Computed values

With r²SCAN, we obtain for diffusion of the interstitial H along the Σ11 (113)[1-10] symmetric tilt grain boundary in fluorite CoSi2 (remark: not checked against measurements) a segregation energy from the same defect in bulk CoSi2 (negative if bound) of -0.51 eV.